First-principles data

the gas-phase ligand exchange WH2Cp2 + AlCl3 → WHCp2Cl + AlHCl2 was studied in ωB97M-V//ωB97X-D3(BJ) (remark: not checked against measurements), where its molar reaction enthalpy Δ$_{r}$H at T = 298 K equals 78.3 kJ/mol, its ΔG of reaction at 100 °C and 1 bar equals 75.1 kJ/mol, its ΔG of reaction at 200 °C and 1 bar equals 74.2 kJ/mol, its ΔG of reaction at 300 °C and 1 bar equals 73.4 kJ/mol and its ΔG of reaction at 400 °C and 1 bar equals 72.5 kJ/mol.
the aqueous-phase ligand substitution [Cu(H$_{2}$O)$_{6}$]²⁺ + S$_{2}$O$_{3}$²⁻ → [Cu(S$_{2}$O$_{3}$)(H$_{2}$O)$_{3}$] + 3 H$_{2}$O (ligand, in any protonation state: thiosulfate) was studied in LC-ωPBE-D3(BJ)/SMD//B3LYP-D4 with no outer waters (remark: the same calculation in ωB97M-V/SMD missed its lab check; the method's mean absolute error on like measurements is 8.8 log units), where its log₁₀ K$_{bind}$ (25 °C) equals 21.4.
An O atom (bonded to 3 In; 2.73 Å from the defect) at interstitial H (charge +1; as a hydroxyl; nearest metals Ga at 2.3 Å, In at 2.7 Å, In at 2.8 Å, Ga at 2.8 Å and In at 3.0 Å) in amorphous-phase InGaZnO$_{4}$ was studied in HSE06 on r2SCAN geometries (remark: such values missed their lab check; a learned potential made the glass), where its ¹⁷O quadrupolar coupling constant C_Q equals 5.39 MHz.
Within r2SCAN-D4//PBE0-D3(BJ), the gas-phase reaction MgCp(NHtBu) → MgCp + NHtBu (remark: not checked against measurements) is found to have a BDE at 298 K of 297.9 kJ/mol.
Within ωB97M-V//r2SCAN+rVV10, OH adsorbed on the clean InP(110) surface (intact molecule, surface coverage 0.68 nm^-2) (remark: the same calculation in r2SCAN+rVV10 missed its lab check) is found to have an energy of adsorption, negative when adsorption is favorable of -2.02 eV.
Within rev-vdW-DF2, a single nickel atom substituted into the platinum lattice 2.3 Å beneath the (111) face (remark: this method missed its lab check on pure metals; magnetic, but relaxed without spin; reference state: magnetic, but relaxed without spin) is found to have a segregation energy ΔE$_{seg}$ referenced to a like site 4.6 Å beneath the surface (negative values favour this site) of -0.03 eV.
Within DD-PBE0, nitrogen substituting for oxygen in amorphous indium zinc oxide with In:Zn = 2:1 (O site originally coordinated by Zn (1.98 Å) and three In (2.12, 2.12 and 2.59 Å)) (remark: a learned potential made the glass; not checked against measurements, and a related check on crystals missed; a single hole may be bound too weakly; one site in one model) is found to have a donor level (+1/0) below E$_{c}$ of 0.75 eV, an acceptor level (0/-1) below E$_{c}$ of 0.84 eV, a donor level (+1/0) above E$_{v}$ of 1.80 eV and an acceptor level (0/-1) above E$_{v}$ of 1.71 eV.
MoCl$_{4}$* + Si* → MoCl$_{3}$* + SiCl* over Mo(110) at an Si precoverage of 10.7 per nm² (1.12 nm² of surface per periodic cell) was studied in r2SCAN+rVV10//rev-vdW-DF2 (remark: the same calculation in rev-vdW-DF2 missed its lab check on clean surfaces' barriers; an adsorbed state may be short-lived; the saddle has no imaginary mode on a rigid slab; the surface itself rearranges; a lower minimum lies just before the saddle), where its E$_{TS}$ − E$_{IS}$, with the reactants adsorbed separately as the initial state equals 0.23 eV.
the solution-phase reaction HCl + Y(OH)$_{2}$(OYF$_{2}$(H$_{2}$O))(H$_{2}$O) → YF$_{2}$Cl(H$_{2}$O) + Y(OH)$_{3}$(H$_{2}$O) (H2O solvent) (1 M in pure H2O, no dissociation, no explicit solvent waters) was studied in ωB97M-V/SMD//B3LYP-D4 (remark: checked against only a few measurements), where its Gibbs free energy of reaction at 25 °C equals -36.9 kJ/mol and its electronic reaction energy equals -23.7 kJ/mol.
Within r²SCAN, Mg at a substitutional site in Si (charge -2, Td symmetry, atom: the defect's Mg, with 4 Si as neighbours) is found to have a highest local vibrational mode (LVM) frequency with only this atom allowed to move of 313 cm^-1, a single-atom vibrational frequency along the axis of intermediate stiffness with all other atoms frozen of 313 cm^-1, a lowest principal Einstein frequency of the atom with the rest of the lattice held fixed of 307 cm^-1 and an Einstein wavenumber ν̃_E in the stiffest direction with the remaining atoms held fixed (supercell of 64 sites, one k-point) of 326 cm^-1.
the dissociation of SeHF into SeH and F in the gas phase was studied in CCSD(T)//ωB97X-D3(BJ) (remark: not checked against measurements), where its D_0 equals 3.27 eV.
Within scalar-relativistic LDA, a two-atom system of uncharged Ti and As in free space (lowest electronic state found, head-on collision, vs. center-of-mass energy) (remark: not checked against measurements) is found to have a minimum approach distance at an energy of 1 eV of 1.667 angstrom, a minimum approach distance at an energy of 3 eV of 1.610 angstrom, a minimum approach distance at an energy of 10 eV of 1.471 angstrom, a minimum approach distance at an energy of 30 eV of 1.265 angstrom, a minimum approach distance at an energy of 100 eV of 1.009 angstrom and a minimum approach distance at an energy of 300 eV of 0.767 angstrom.
Within r²SCAN, an O atom (bonded to 2 In and 2 Zn; 3.58 Å from the defect) at interstitial H (charge -1; as H on metal; nearest metals Zn at 1.7 Å, In at 1.7 Å, Zn at 2.5 Å, In at 3.1 Å and In at 3.3 Å) in amorphous In-Ga-Zn-O (In:Ga:Zn = 5:1:3) (remark: not checked against measurements; a learned potential made the glass; usually not the lowest form at this charge; without the cell's charged background, about 0.2 eV higher per unit of positive charge; with the core hole its sign may differ) is found to have an initial-state ΔBE(O 1s) vs. the O mean in the defect-free film of -0.10 eV and an initial-state O 1s core-level shift (CLS) from the same atom's binding energy in the pristine structure of -0.11 eV.
Within HSE, a Si dangling bond (backed by two Si and one O) with added F near the interface of HfO2/SiO2 on Si(001) (model 2) (in the silicon layer, 0.6 Å away from interface 4 with SiO$_{2}$, bottom (001) face) (remark: one site in one model; shallow levels aren't counted; a lower structure may be missing) is found to have a most stable charge state over the full Si bandgap of 0.00 e.
Within HISS, interstitial Au in 4H-SiC (net spin moment: 0 μB for charge +1, 1 μB for charge 0, metastable defect configuration for charge +1) (remark: one charge is never the lowest (negative U); such values missed their lab check) is found to have a PL FWHM (0 K, electron capture, initial charge +1) of 0.35 eV and a spectral width of the emission at T = 0 K (h⁺ capture, initial q = 0) of 0.35 eV.
Within GGA-PBEsol, polar orthorhombic (Pca21) ZrO$_{2}$ with Ge on 3.12% of the cation sites (stress-free, one SQS (Zr$_{31}$GeO$_{64}$), homogeneous switching, polar layers become spacers and spacers become polar) (remark: the same calculation in r2SCAN+rVV10 missed its lab check; real films switch at far lower fields) is found to have an intrinsic coercive field from max. dE/dP along the path, forward switching of 9.0 MV/cm and an E$_{c}$,int from the path's maximum slope, backward direction of 9.0 MV/cm.
Within B3LYP-D4/C-PCM with no outer waters, [WF$_{4}$(OH)(H$_{2}$O)] (solvent: water) (octahedrally coordinated, doublet spin state) is found to have a length of the shortest W–F bond of 1.900 angstrom, a longest W–F bond of 1.945 angstrom, a W–O distance to the hydroxido ligand of 1.813 angstrom and a W–OH₂ distance of 2.145 angstrom.
Within r2SCAN+rVV10, an inhibitor layer of hexanethiol (bound by HexSH + OH* → C6H13S* + H2O) on amorphous Al$_{2}$O$_{3}$ with 7.2 OH/nm² (1.11 nm² periodic slab, molecular surface concentration 0.9 nm⁻²) (remark: one patch of a glass that a learned potential made; the slab has a lower form) is found to have a HOMO level of the slab relative to vacuum of -5.30 eV and an energy of the slab's lowest empty electronic level with the vacuum level at zero of -2.29 eV.
Within r2SCAN+rVV10, a single Ru adatom on one layer of pseudomorphic Cu on Ru(0001) (remark: not checked against measurements; the adatom is metastable, as it's lower once it enters or rearranges the surface; it may sink or react before it hops; it's partly embedded in the top layer; the added element's arrangement is assumed) is found to have a lowest hopping diffusion barrier of 0.496 eV and an activation barrier for atomic exchange between the adatom and the surface layer of 0.235 eV.
the reaction RhCp(CO)2(g) + 5 (CH3)2NNH2(g) → Rh(s) + 5 CH3NCH2(g) + 5 HCN(g) + 2 CO(g) + 15/2 H2(g) was studied in CCSD(T) with measured sublimation enthalpies, where its ΔH$_{rxn}$(298 K) equals 6.00 eV.
Within PBE0-D3(BJ), the gas-phase reaction VBr4 → VBr3 + Br is found to have a BDE at 298 K of 232.9 kJ/mol and a reaction entropy at 298 K and 1 bar of 146 J/(mol K).
Complex of one Si atom on an Mo site and one Mo vacancy in Mo$_{3}$Si (Pm$\bar{3}$n) was studied in GGA-PBEsol (remark: not checked against measurements), where its binding energy E$_{b}$ (positive if bound) for Mo vacancy and Si on Mo's site equals 0.15 eV.
Within ωB97M-V//ωB97X-D3(BJ), gaseous Nb(NEt2)3⁺ (rearranged, cation of: tris(diethylamido)niobium) is found to have a GS spin multiplicity of 2.
Within rev-vdW-DF2, Nb_S in free-standing monolayer 2H-WS$_{2}$ (remark: not checked against measurements) is found to have a defect formation energy (DFE) at q = 0 vs. Nb(bcc) and S(α) of 4.68 eV.